When the V_B–H complex in niobium diboride (NbB2) [P6/mmm] is calculated with r²SCAN (remark: not checked against measurements; the real crystal is probably full of vacancies, unlike this ideal one), the base-10 logarithm of the number of vacancies per host atom needed to bind half of the hydrogen atoms at 100 °C is -21.8, the base-10 logarithm of the number of vacancies per host atom needed to bind half of the hydrogen atoms at 400 °C is -12.4 and the base-10 logarithm of the number of vacancies per host atom needed to bind half of the hydrogen atoms at 800 °C is -8.1.